LiNiSb (lithium nickel antimonide) in P6_3/mmc, wavelength: 633, thickness: 10 by PBEsol => lowest plasma energy Ep over electric-field directions 4.86 eV, reflectance R at λ = 633 nm 56 %, LSPR quality factor −ε′/ε″ (λ = 633 nm) 0.50, lightness index L* 76, CIELAB a* 0.00, b* 18
BaPdP (barium palladium phosphide) in P6_3/mmc by r2SCAN => lowest plasma energy Ep over electric-field directions 1.13 eV, solar absorption efficiency of a flat surface 49 %, LSPR quality factor −ε′/ε″ (λ = 633 nm) 0.00, reflectance R at λ = 633 nm 45 %, daylight transmittance at a film thickness of 10 nm 53 %, reflectance contrast between polarisations at 633 nm 14 points
MgTaN2 in P63/mmc by r2SCAN => lowest plasma energy Ep over electric-field directions 2.31 eV, solar absorption efficiency of a flat surface 73 %, daylight transmittance at a film thickness of 200 nm 16 %, second-highest principal plasma energy divided by the highest 1
Pd-Au-Al compound PdAuAl4 in P4/mmm, wavelength: 633, thickness: 10 by PBE => lowest plasma energy Ep over electric-field directions 7.75 eV, spectral width of the transparent region above the lowest plasmon frequency 0.00 eV, reflectance R at λ = 633 nm 76 %, LSPR quality factor −ε′/ε″ (λ = 633 nm) 2.15, lightness index L* 71, CIELAB a* 35
Ca3Hg2 in P4/mbm by r2SCAN => lowest plasma energy Ep over electric-field directions 3.90 eV, solar absorption efficiency of a flat surface 26 %, LSPR quality factor −ε′/ε″ (λ = 300 nm) 0.00, reflectance R at λ = 300 nm 14 %, daylight transmittance at a film thickness of 10 nm 46 %, reflectance contrast between polarisations at 300 nm 3 points
K2Cu3Se3 (potassium copper selenide) in P-62m, wavelength: 633, thickness: 10 by r2SCAN => lowest plasma energy Ep over electric-field directions 0.13 eV, spectral width of the transparent region above the lowest plasmon frequency 1.62 eV, reflectance R at λ = 633 nm 4 %, LSPR quality factor −ε′/ε″ (λ = 633 nm) 0.00, lightness index L* 31, CIELAB a* -1
Li6NiZn2Si3 (lithium nickel zinc silicide) in I-4m2 by r2SCAN => lowest plasma energy Ep over electric-field directions 3.80 eV, solar absorption efficiency of a flat surface 47 %, LSPR quality factor −ε′/ε″ (λ = 555 nm) 0.00, reflectance R at λ = 555 nm 30 %, daylight transmittance at a film thickness of 10 nm 53 %, reflectance contrast between polarisations at 555 nm 3 points
Au2Zn2Sb in I4/mmm, wavelength: 633, thickness: 10 by PBEsol => lowest plasma energy Ep over electric-field directions 4.74 eV, second-highest principal plasma energy divided by the highest 1, reflectance R at λ = 633 nm 70 %, LSPR quality factor −ε′/ε″ (λ = 633 nm) 0.56, lightness index L* 86, CIELAB a* 1
B19 AuCd in Pmma, wavelength: 633, thickness: 10 by r2SCAN => lowest plasma energy Ep over electric-field directions 8.68 eV, reflectance R at λ = 633 nm 79 %, LSPR quality factor −ε′/ε″ (λ = 633 nm) 1.26, lightness index L* 92, CIELAB a* -2, b* -1
Sr2CaAg2O5 (strontium calcium silver oxide) in Immm by r2SCAN+rVV10 => lowest plasma energy Ep over electric-field directions 0.55 eV, solar absorption efficiency of a flat surface 66 %, LSPR quality factor −ε′/ε″ (λ = 633 nm) 0.00, reflectance R at λ = 633 nm 18 %
MgRhSb (magnesium rhodium antimonide) in F-43m by r2SCAN => lowest plasma energy Ep over electric-field directions 6.67 eV, solar absorption efficiency of a flat surface 33 %, daylight transmittance at a film thickness of 200 nm 0.0 %
Li-Mg-Bi compound Li2MgBi in Fm-3m by r2SCAN => lowest plasma energy Ep over electric-field directions 5.97 eV, solar absorption efficiency of a flat surface 44 %, LSPR quality factor −ε′/ε″ (λ = 300 nm) 1.06, reflectance R at λ = 300 nm 66 %, daylight transmittance at a film thickness of 10 nm 24 %, reflectance contrast between polarisations at 300 nm 0 points